Computed values

Bi₃PtNi (P2₁/m) by MACE-MPA-0 (machine-learned potential) => Debye temperature from elastic wave velocities 148.2 K
SnMgK₂Te₄ (I-42m) by SOGGA => Debye temperature from elastic wave velocities 167.9 K
CaSr₃S₄ (P4/mmm) by PBEsol => Debye temperature from elastic wave velocities 358.5 K
MoNa₄N₂S₂ (P-1) by PET-MAD-S 1.6 (machine-learned potential) => Debye temperature from elastic wave velocities 290.4 K